Calculated properties

- surface reaction NH3(ads) → NH2(ads) + H(ads) on Cp-covered Mo(321) (2.4 Cp nm⁻²), 1.67 nm² cell: RPBE//rev-vdW-DF2 (remark: the layer has a lower arrangement that the search missed; any barrier to entering the layer is left out) apparent activation barrier, referenced to the gas-phase reactant 0.74 eV
- 3C-SiC, Cu_Si center, 3C polytype, charge -1, spin 1, about C3v symmetry, nucleus: Cu with 4 C at 1.99 to 2.02 Å, part of the defect and with the most spin: r2SCAN on HSE06 geometries (remark: transition-metal guests' couplings missed their lab check; much of the isotropic part may be the PAW potential's error; the orbital term is left out, and may be large) Fermi contact contribution to the ⁶³Cu hyperfine coupling -122 MHz
- amorphous ternary oxide containing gallium and zinc in a mole ratio of 5 to 1, Ga atom (bonded to 5 O; 3.65 Å from the defect) at an O vacancy holding one H (charge +1; as H on metal; the missing O was bonded to 3 Ga; nearest metals Ga at 1.6 Å, Ga at 1.9 Å, Ga at 2.3 Å, Ga at 3.2 Å and Ga at 3.6 Å): LAK on r2SCAN geometries (remark: such values missed their lab check; a learned potential made the glass; includes a lasting rearrangement of the glass) NQCC C_Q for Ga-71 -22.6 MHz
- α-cristobalite SiO2(101) surface, reconstructed and NH2-decorated, after 4.9 HCl/nm² have adsorbed, removal of one surface atom as SiCl4(g), 1.63 nm² cell: RPBE//r2SCAN+rVV10 (remark: not checked against measurements; an upper bound; the surface is metastable, as it has a lower form) removal energy at the easiest site found, with any ligands taken from the surface 5.00 eV
- AlSb(110) surface without adsorbates, neutral Ga atom on Al's site, 1.61 nm² cell: rev-vdW-DF2//r2SCAN+rVV10 (remark: r2SCAN+rVV10 missed its lab check) E_seg (layer 6 → top layer), negative if favorable -0.19 eV, segregation energy from the 6th to the 2nd atomic layer, negative if favorable 0.01 eV, segregation energy from the 6th to the 3rd atomic layer, negative if favorable -0.01 eV, E_seg, 6th → 4th layer (negative if favorable) 0.00 eV
- vapor-phase ligand metathesis of BBr3 with SiH2I2 giving BBr2I and SiH2BrI: ωB97X-D3(BJ) reaction entropy ΔSr (298 K, 1 bar) 15.6 J/(mol K), change in zero-point energy on reaction 0.0 kJ mol⁻¹
- MgZnO2 [Pmc21], N on O's site, an ordered alloy, on the 2a site with 2 Mg + 2 Zn neighbours at a mean 1.98 Å: r2SCAN with HSE06 band edges (remark: this method missed its lab check on levels) zero-phonon line (ZPL) for hole capture at q = -1 2.42 eV, lattice relaxation energy for hole capture by the -1 charge state 0.73 eV, avg. phonon energy (h⁺ capture at q = -1) 56 meV, Huang–Rhys factor S (lower bound, hole capture, q = -1) 13.0, classical nonradiative hole-trapping barrier (defect charge -1 before capture) 0.98 eV, full width at half maximum of the emission band at 300 K for hole capture at charge -1 0.53 eV
- additional nickel atom in the amorphous La2Si2O7 matrix, charge +1, mean over cells: r2SCAN meta-GGA (remark: not checked against measurements; a learned potential made the glass; may be too low, as a lower state was found; a lower path may be missing) Em for migration 10 Å away from the lowest-energy site 1.72 eV
- heavily Si-doped InAlP2 (P-4m2) with 6.25% substitution on the Al sublattice (6.8×10²⁰ cm⁻³), ordered alloy, periodic array of neutral dopants, at the undoped r2SCAN lattice, no spin-orbit coupling: LAK on r2SCAN geometries (remark: not checked against measurements; the sampled k-points may miss some valleys) Fermi energy EF above the conduction-band minimum (CBM) 0.179 eV
- amorphous InGaZnO_x (In/Ga/Zn molar ratio 2/3/1), O atom (bonded to 2 In and 1 Ga; 3.58 Å from the defect) at an O vacancy (charge +2; the missing O was bonded to 1 In, 1 Ga and 1 Zn; nearest metals Zn at 1.7 Å, Ga at 1.9 Å, In at 2.3 Å, Ga at 3.5 Å and Ga at 3.8 Å): r2SCAN meta-GGA (remark: such values missed their lab check; a learned potential made the glass) ¹⁷O quadrupolar coupling constant C_Q 6.44 MHz, asymmetry parameter of the nuclear quadrupole interaction 0.23
- tetragonal NbP [I41md], isolated [110] wire in vacuum, 1.58 nm in diameter,, 58 atoms per repeat, as Nb29P29: r2SCAN meta-GGA broken-bond fraction of the ideal bulk-truncated structure (bulk bonds ≤ 3.06 Å) 14 %, ratio of undercoordinated to total atoms Nuc/N_tot for the ideal bulk truncation 45 %
- polar orthorhombic (Pca21) Hf0.5Zr0.5O2 with Y on 3.12% of the cation sites and P on 3.12% of the cation sites, stress-free, one quasi-random Hf15Zr15YPO64 cell, single domain, axis 1 the long one and 3 along the polarization as counted from fluorite: HSE06 hybrid DFT (remark: not checked against measurements) C11 319 GPa, C22 373 GPa, C33 370 GPa, C23 132 GPa, C13 100 GPa, C12 123 GPa
- GaAs, (Mg_Ga + Se_As) complex, charge 0, atom: As with 3 Ga at 2.42 to 2.43 Å and 1 Mg at 2.53 Å, 2.5 Å from the defect: r2SCAN meta-GGA net Bader charge on As in the ground state -0.94 e, change in As Bader charge relative to the perfect crystal -0.27 e
- Ga2O3 in the amorphous phase, O atom (of a hydroxyl; neighbours Ga at 1.89 Å (which has 4 O), Ga at 1.92 Å (4 O); H at 0.973 Å; 0.97 Å from the defect) at interstitial H (charge +1; as a hydroxyl; nearest metals Ga at 2.4 Å, Ga at 2.5 Å, Ga at 2.7 Å, Ga at 3.0 Å and Ga at 3.5 Å): LAK with a full core hole on r2SCAN geometries (remark: such values missed their lab check; a learned potential made the glass; includes a lasting rearrangement of the glass) O K-edge XAS onset shift vs. the same atom in the defect-free structure 1.35 eV, shift in the center of gravity of the O K-edge absorption relative to the same atom without the defect 0.72 eV
- orthorhombic NiSi [Pnma], V_Ni–C complex, C next to 4 Si and 1 Ni: r2SCAN meta-GGA C vibrational energy ħω (lowest of three modes, frozen host lattice) 64 meV, C vibrational energy ħω (middle of three modes, frozen host lattice) 82 meV, highest vibrational mode energy ħω of C (host atoms fixed) 83 meV
- bare (0001)-oriented Ru, band of the antisymmetric Ru-C stretch of C bonded to two C and four Ru (mixed with the antisymmetric Ru-C stretch of CH bonded to two C and two Ru; one mode per cell) at the reacting site after the step RuCp2 → C10H9Ru* + H* (RuCp2 dissociates at a C-H bond of a ring), 1.0 nm² cell: r2SCAN+rVV10 (remark: not checked against measurements; the product may have lower forms) IR intensity per cell with the field normal to the surface 2.5 km/mol
- the gas-phase protolysis Si(CH3)(OCH3)3 + CH3OH → Si(OCH3)4 + CH4: transition-state theory with Eckart tunneling on PW6B95-D3(BJ)//ωB97X-D3(BJ) (remark: the same calculation in ωB97M-V missed its lab check on rates) log10(k∞/cm³ molecule⁻¹ s⁻¹) at 100 °C -37.8, log10(k∞/cm³ molecule⁻¹ s⁻¹) at 200 °C -33.2, log10(k∞/cm³ molecule⁻¹ s⁻¹) at 300 °C -30.1, log10(k∞/cm³ molecule⁻¹ s⁻¹) at 400 °C -27.8
- additional bismuth atom in the amorphous Ta40W35Si25 matrix, relaxed from the largest voids, mean over sites: r2SCAN meta-GGA (remark: this method missed its lab check; a learned potential made the glass; other atoms move most in some hops; the glass settled further at some sites; some hops don't start from their lowest state; single hops understate the barrier to diffusion) lowest hopping barrier (single jump) 1.52 eV, dissolution energy at the saddle point of the lowest-barrier hop, relative to bulk Bi 4.92 eV
- AuAl2 [Fm-3m], free-standing 0.21 nm thick (110) film, 1 atomic layer, 300 K, current along [001]: RPBE on rescaled r2SCAN geometries (remark: not checked against measurements) ballistic conductance per unit width 3.74 G₀/nm, area-normalized ballistic conductance 1.35 ×10¹⁵ S/m², ballistic conductance per unit area relative to bulk 1.85, σ/σ_bulk (same constant τ) 1.30
- monoclinic ZrO2 [P21/c], Pb_Zr center, charge +1, spin 1/2, about C1 symmetry, nucleus: O with 2 Zr at 2.07 to 2.18 Å and 1 Pb at 2.11 Å, 3.03 Å from the atom with the most spin: PBEsol on HSE06 geometries ¹⁷O Fermi contact term -1.09 MHz, electron–nuclear dipolar coupling constant T for ¹⁷O (A∥ = A_iso + 2T) -4.28 MHz, ¹⁷O CQ -4.78 MHz, Voronoi atomic spin population ρ 0.024 electrons
- thermal ALD of ScSi from sequential ScBr3, SiHCl3 and H2 pulses, in that order, on mixed Sc/Si-terminated ScSi(010) (c < a < b axis setting), doses: 10 Pa for 2 s then 100 Pa for 10 s then 100 Pa for 10 s, with 5 s purges: a mean-field microkinetic model on r2SCAN+rVV10//rev-vdW-DF2 (worse than guessing on published processes) (remark: this model missed its lab check; depends on steps whose barriers are unknown; the model has no silicide that is richer in Si; some by-products' volatility is assumed; saturation is unsure, as dense layers rebuild the surface; self-limited growth) net Sc GPC at 400 °C 0.18 atoms/nm²
- unsupported 6-cation-layer (010) slab cleaved from ferroelectric o-Hf0.5Zr0.5O2 (Pca21), polar axis c, Hf and Zr in alternate planes, with 1 HF taken up on each face per 27 Å² cell: r2SCAN+rVV10 (remark: not checked against measurements) longitudinal surface stress along the 5.06 Å edge of the surface cell (negative if compressive) -2.52 N/m, transverse surface stress (90° to the 5.06 Å cell axis, tensile > 0) 0.72 N/m, absolute shear surface stress along the 5.06 Å lattice vector 0.16 N/m
- hydroxylated α-Al2O3(0001), with 15.3 bridging OH per nm², loss peak (mostly the O-H stretch of hydrogen-bonded OH bonded to two Al) in the infrared difference spectrum (after less before, reacting groups only, field normal to the surface, 20 cm-1 line width) of the step O-SiMe3* + Al2Me6 → O-Al2Me5* + SiMe4 (earlier: SiMe3(NMe2) binds at O-H and loses NMe2 as HNMe2), 1.4 nm² cell: r2SCAN+rVV10 (remark: not checked against measurements; the product may have lower forms) IR intensity loss per cell (equivalent single line of the same peak height) 120 km/mol
- TS geometry for migration of atomic nitrogen into W(110), the most weakly bound atom of an adsorbed layer of 10.5 N atoms/nm² (6 per cell), with the others left on the surface, between its most stable site on the surface and that up to 2.15 Å deep: rev-vdW-DF2 (remark: the saddle leads to a state with another adatom moved) h_N above the clean-surface top atomic plane -0.52 Å, minimum N–W interatomic distance 1.92 Å, nearest-neighbor N–N distance between this atom and the rest of the layer 2.78 Å, AIM atomic charge q_N -1.43 e